Computed values

sulvanite-type Cu3NbTe4 by r2SCAN+rVV10 -> vibrational free energy (50 K) 25 meV/atom, vibrational free energy (100 K) 19 meV/atom, vibrational free energy (200 K) -4 meV/atom, vibrational free energy (298 K) -40 meV/atom, vibrational free energy (600 K) -191 meV/atom, vibrational free energy (1000 K) -451 meV/atom
HfFeRhAl (F-43m) by DFT-r2SCAN (remark: without LO-TO splitting) -> top optical phonon 294 cm⁻¹
Rb2S3 (Cmc21), holes by r2SCAN + SOC -> Seebeck coefficient at 900 K (doping 1e+18 per cm³) 770 μV/K, Seebeck coefficient at 900 K (doping 1e+19 per cm³) 581 μV/K, Seebeck coefficient at 900 K (doping 1e+20 per cm³) 382 μV/K, Seebeck coefficient at 900 K (doping 1e+21 per cm³) 181 μV/K
ZrPdSn (F-43m) by DFT-r2SCAN -> largest longitudinal e 0.12 C/m², largest longitudinal d 0.9 pC/N, largest shear d 1.6 pC/N, size of hydrostatic d 0.0 pC/N, largest longitudinal g 4.6 mV m/N, largest thickness coupling k2 0.0 %
Na6CoSe4 (P63mc) by DFT-r2SCAN -> rms displacement at 298 K (Na, c) 0.165 Å, rms displacement at 298 K (Na, perpendicular to c) 0.155 Å, rms displacement at 298 K (Co, c) 0.121 Å, rms displacement at 298 K (Co, perpendicular to c) 0.113 Å, rms displacement at 298 K (Se, c) 0.132 Å, rms displacement at 298 K (Se, perpendicular to c) 0.124 Å
Cs2Te2 (Pbam), hole-type charge carriers by HSE06 + SOC -> highest power factor over relaxation time (300 K) 7.8 ×10¹⁰ W/(m K² s), highest power factor over relaxation time (600 K) 21 ×10¹⁰ W/(m K² s), highest power factor over relaxation time (900 K) 30 ×10¹⁰ W/(m K² s)
Pb2Bi2Se5 (P-3m1) by r2SCAN+rVV10 -> energy above hull 3 meV/atom, cohesive energy 3.29 eV/atom, density 7.82 g/cm³, formation energy with spin-orbit coupling -0.435 eV/atom
BaAu2SnSeS3 (P1) by r2SCAN+rVV10 and r2SCAN -> largest longitudinal e 0.13 C/m², largest longitudinal d 8.0 pC/N, largest shear d 14.0 pC/N, size of hydrostatic d 1.2 pC/N, largest longitudinal g 71.1 mV m/N, largest thickness coupling k2 0.4 %